Within r2SCAN+rVV10, GeH4 on the bare molybdenum (110) surface (coverage 0.89 per nm², reacted: split into GeH (on Mo) and 3 × H (on Mo), 3 Ge-H bonds opened) is found to have a shortest bond from adsorbate Ge to surface Mo of 2.50 Å and a shortest bond from adsorbate H to surface Mo of 1.94 Å. Within r²SCAN, Fe replacing Ga adjacent to Si replacing Ga in GaN (gallium nitride) (charge +1, C1 symmetry, local vibrational mode: the 3rd highest of 7) (remark: may lie within the host's longitudinal optical band) is found to have a share of the mode's kinetic energy (on an N 1.78 Å from the defect's Si, the higher in share of 2 such) of 0.43, a share of the mode's kinetic energy (on an N 1.78 Å from the defect's Si, the lower in share of 2 such) of 0.26, a share of the mode's kinetic energy (on the defect's Si) of 0.12 and a share of the mode's kinetic energy (on an N 1.77 Å from the defect's Si) of 0.03. Within LAK on r2SCAN geometries, an In atom (bonded to 5 O at 2.08 to 2.21 Å) in melt-quenched amorphous InGaZnO4 (quench rate 3 K/ps) (defect-free, quenched sample 8) (remark: such values missed their lab check, which had only other elements; a learned potential made the glass) is found to have a quadrupole coupling C_Q of ¹¹⁵In of 90 MHz. Within transition-state theory on optB88-vdW//r2SCAN+rVV10, the reaction [C6H5O3P]H* + MoCl5 → [C6H5O3P]MoCl4* + HCl at a full inhibitor layer of phenylphosphonic acid (bound by PhPO3H2 + OH* → PC6H6O3* + H2O; 3.4 per nm²), less one molecule per cell, on amorphous SiO2 with 4.1 OH/nm² (1.45 nm² cell, gas at 10 Pa) (remark: not checked against measurements; a chelated product may be lower; from a constrained structure, not a true saddle; one patch of a glass that a learned potential made; the products lie above the transition state; the slab has a lower form; with estimated vibrations) is found to have a log10 of the net rate per site in s⁻¹, ignoring competing reactions (250 °C) of -3.9, a log10 of the net rate per site in s⁻¹, ignoring competing reactions (400 °C) of 0.5 and a log10 of the net rate per site in s⁻¹, ignoring competing reactions (550 °C) of 1.4.